Simulation summary

Crystal & System & Method & Remark & Ru 3d5/2 BE (vs. E$_F$, one-point calibration to experiment) [eV] & XPS chemical shift of Ru 3d5/2 from the substrate component [eV] & Ru 3d5/2 XPS shift due to initial-state effects, measured from the substrate's own peak [eV] & Final-state (screening) contribution to the Ru 3d5/2 binding energy shift from the substrate line [eV] \\
\hline
adsorbate-free Ru (0001) facet & surface Ru atom (bonded to 9 Ru, and to In of the adsorbate; level with the adsorbate-free surface's top heavy atom; one of 3 alike) beside reacted InMe3 (split into CH3In (on Ru) and 2 × CH3 (on Ru)), coverage = 0.99/nm2 & r2SCAN ΔSCF on r2SCAN+rVV10 geometries & its lab check passed, but had no case like this; other products may be lower & 279.61 & -0.38 & -0.35 & -0.03 \\